Calculated properties

Crystal; Symmetry; Functional; Remark; Crystal density [g/cm3]
Y4AuO7; C2/m; r²SCAN; -; 6.70
Sr4AgF10; R-3m; r²SCAN; -; 4.61
Ca2MgAu3Ge4; P-4m2; r²SCAN; -; 7.96
Ca2Pt4InSn3; P-4m2; r²SCAN; -; 9.94
VNiSi; Pnma; r²SCAN; -; 6.25
Sr2FeGeO6; Fm-3m; r²SCAN+U; -; 5.86
C18H6Ca3O12; R-3; r²SCAN+rVV10; -; 2.02
Ag2Al2GeS6; C2/m; r²SCAN; -; 3.98
Li2Pt3B; P4332; r²SCAN; -; 13
MnSe3O9; Cc; r²SCAN+U; -; 3.53
LaPdPtAl2; P4/nmm; r²SCAN; -; 8.38
Ca6RuTe2; P-62m; r²SCAN+rVV10; -; 3.74
Ba2Ni2In; R-3m; r²SCAN+rVV10; elastically unstable; 5.35
NiRh2Pd; P4/mmm; r²SCAN; -; 11.4
Ca6VO8; I4/mmm; r²SCAN+U; -; 3.36
MgB; Fmmm; r²SCAN; elastically unstable; 2.30
VMoPd; P4/nmm; r²SCAN; -; 9.59
InAsSe3; Cmc21; r²SCAN+rVV10; elastically unstable; 5.74
La2Pt4Ga3Sb; P-4m2; r²SCAN; -; 11.3
TiNb5Sn2; P-4m2; r²SCAN; -; 8.39
Zr2V2Ru; I4/mmm; r²SCAN; -; 7.42
MnRhZnGa; F-43m; r²SCAN; elastically unstable; 8.86
Ba2Au4AlSn3; P-4m2; r²SCAN; -; 9.47
Cu2TaF8; P-3m1; r²SCAN; elastically unstable; 5.28
V2Mo; I4/mmm; r²SCAN; elastically unstable; 7.85
Sr2NiMoO6; P21/c; r²SCAN+U; -; 5.80
Tl2OsF6; P-3m1; r²SCAN; -; 7.98
Ge(BF4)2; C2/m; r²SCAN+rVV10; elastically unstable; 3.40
Ba2GaWO6; R-3m; r²SCAN+U; -; 7.55
Nb2Se9; C2/c; r²SCAN+rVV10; -; 5.22
Ba3RhO6; C2/m; r²SCAN; -; 6.08
CuInZrSeS2; Cmcm; r²SCAN; elastically unstable; 5.11